Q: What does rev-vdW-DF2 give for Hf/N-terminated HfN(100) with adsorbed HfH(NH)Cl?
A: The internal Hf-H bond length of the adsorbate is 1.96 Å, the internal Hf-N bond length of the adsorbate is 1.96 Å and the internal N-H bond length of the adsorbate is 1.02 Å.